r2SCAN with HSE06 band edges + a hydrogenic model with r2SCAN's band mass run on α-Ga2O3, F incorporated on the O sublattice (F_O), under the most favourable growth conditions for the dopant, Δμ_F = -3.82 eV and Δμ_O = -3.34 eV relative to the elemental phases (remark: not checked against measurements) finished: formation energy E_f of the defect with charge 0 for a Fermi level at the top of the valence band = 1.44 eV